Computed values

PBEsol on HSE06 geometries gives the Al–Si complex (Al_Si–Si_Hf) in HfO4Si (I41/amd, tetragonal) (charge -2, spin 1/2, about C1 symmetry, nucleus: Si with 3 O at 1.67 to 1.77 Å, part of the defect and with the most spin) a N↑ − N↓ in the atom's Voronoi cell of 0.587 electrons.

PBEsol on HSE06 geometries predicts that the Ga–vacancy complex (Ga_Zr–Vac_O) in monoclinic O2Zr (charge 0, spin 1/2, on the O site with 3 Zr at a mean 2.09 Å, about C1 symmetry, nucleus: Zr with 6 O at 2.04 to 2.28 Å, 3.48 Å from the atom with the most spin) (remark: this charge is never the stable one) has a N↑ − N↓ in the atom's Voronoi cell of 0.205 electrons.